PET-OMat-S (machine-learned potential) gives ordered In0.2Ga0.4Al0.4Sb (I-4m2) a G_Hill of 25.10 GPa, an isotropic Young's modulus in the Voigt–Reuss–Hill (VRH) scheme of 63.12 GPa, a C11 of 80.34 GPa, a C12 of 17.03 GPa, a C13 of 32.31 GPa and a C33 of 66.51 GPa.
PET-OMat-S (machine-learned potential) gives MgCu2SiSe2Te2 (C2) a G_Hill of 20.79 GPa, an isotropic Young's modulus in the Voigt–Reuss–Hill (VRH) scheme of 55.16 GPa, a Poisson's ratio (Voigt–Reuss–Hill average) of 0.327, a polycrystalline P-wave velocity of 4.074 km s⁻¹, a S-wave velocity of the polycrystalline material of 2.067 km s⁻¹ and an elastic-constant Debye temperature TD of 235.0 K.
PET-OMat-S (machine-learned potential) gives GaMg2AgTe4 (I-42m) a G_Hill of 14.49 GPa, an isotropic Young's modulus in the Voigt–Reuss–Hill (VRH) scheme of 38.39 GPa, a C11 of 49.02 GPa, a C12 of 30.88 GPa, a C13 of 30.32 GPa and a C33 of 47.72 GPa.
MACE-MPA-0 (machine-learned potential) predicts that RuWO5 (Amm2) has a G_Hill of 66.30 GPa, an isotropic Young's modulus in the Voigt–Reuss–Hill (VRH) scheme of 174.9 GPa, a Poisson's ratio (Voigt–Reuss–Hill average) of 0.319, a polycrystalline P-wave velocity of 6.269 km s⁻¹, a S-wave velocity of the polycrystalline material of 3.229 km s⁻¹ and an elastic-constant Debye temperature TD of 450.9 K.
DFT-r2SCAN gives ZrAg2Cs2S3Se (P1) a G_Hill of 13.58 GPa, an isotropic Young's modulus in the Voigt–Reuss–Hill (VRH) scheme of 34.31 GPa, a Poisson's ratio (Voigt–Reuss–Hill average) of 0.263, a polycrystalline P-wave velocity of 3.044 km s⁻¹ and a S-wave velocity of the polycrystalline material of 1.726 km s⁻¹.
PET-OMAD-S (machine-learned potential) gives Zn2CdSTeSe (C2) a G_Hill of 22.06 GPa, an isotropic Young's modulus in the Voigt–Reuss–Hill (VRH) scheme of 58.54 GPa, a Poisson's ratio (Voigt–Reuss–Hill average) of 0.327, a polycrystalline P-wave velocity of 4.000 km s⁻¹, a S-wave velocity of the polycrystalline material of 2.028 km s⁻¹ and an elastic-constant Debye temperature TD of 231.9 K.
PET-MAD-S 1.6 (machine-learned potential) predicts that In3AuSc4 (P4/mmm) has a G_Hill of 33.17 GPa, an isotropic Young's modulus in the Voigt–Reuss–Hill (VRH) scheme of 85.04 GPa, a C11 of 102.9 GPa, a C12 of 27.53 GPa, a C13 of 58.49 GPa and a C33 of 97.12 GPa.
EAM (force field) predicts that NiZr3 (P4/mmm) has a G_Hill of 39.46 GPa, an isotropic Young's modulus in the Voigt–Reuss–Hill (VRH) scheme of 105.6 GPa, a C11 of 141.1 GPa, a C12 of 78.95 GPa, a C13 of 99.83 GPa and a C33 of 139.0 GPa.